A15 V3Co (+3% uniaxial deformation along [110], cell otherwise fixed) was studied in HSE03, where its calculated E_g equals 0.00 eV.